Simulation summary

crystal	case	method	remark	result
amorphous InGaZnO_x (In/Ga/Zn molar ratio 3/1/1)	O atom (of a hydroxyl; neighbours In at 2.27 Å (which has 5 O), In at 2.28 Å (5 O), In at 2.29 Å (6 O); H at 0.967 Å; 0.97 Å from the defect) at interstitial H (charge +1; as a hydroxyl; nearest metals In at 2.5 Å, Ga at 2.6 Å, In at 2.7 Å, In at 2.7 Å and In at 2.7 Å), 1 eV broadening, energies calibrated against the measured ZnO peak	r2SCAN with a full core hole	not checked against measurements; a learned potential made the glass	σ_peak (O K-edge absorption, 1st of 3 peaks) 1.37 Mb; σ_abs at O K-edge peak 2 of 3 0.91 Mb; absolute height of the 3rd of 3 oxygen K-edge absorption peaks 0.66 Mb
amorphous Ga2O3	Ga atom (bonded to 4 O; 3.56 Å from the defect) at an O vacancy holding one H (charge +1; as H on metal; the missing O was bonded to 3 Ga; nearest metals Ga at 1.8 Å, Ga at 2.1 Å, Ga at 2.4 Å, Ga at 3.2 Å and Ga at 3.5 Å)	LAK on r2SCAN geometries	such values missed their lab check; a learned potential made the glass	⁷¹Ga quadrupole coupling constant (C_Q) 16.6 MHz
bare (110) face of GaAs with +3.0% strain parallel to the surface	reaction PH3(g) → PH2* + H* (dissociative adsorption; PH2 goes to the Ga atom and H to the As atom) at two bonded surface atoms (bare Ga and bare As), 1.44 nm² supercell	r2SCAN+rVV10	this method missed its lab check on barriers	activation energy with respect to the adsorbed reactant 1.28 eV; relative energy of the transition state (zero = separated reactants) 0.45 eV; reverse activation barrier Ea(rev) 1.09 eV
hydroxylated monoclinic HfO2(-111), with 2.3 terminal OH and 2.3 bridging OH per nm²	band of the O-H stretch of OH bonded to two Hf (3 modes per cell) at the reacting site before the step O-H* + O-Hf(OH)3* → (O)2Hf(OH)2* + H2O (earlier: HfCl4 binds at O-H and loses Cl as HCl, then H2O replaces the grafted group's Cl with OH, releasing HCl (three times)), 1.3 nm² cell	r2SCAN+rVV10	-	mean bond length ⟨r⟩ of the stretching bonds 0.965 angstrom; Cartesian spring constant between the bonded atoms along the internuclear axis 47.9 eV/Å²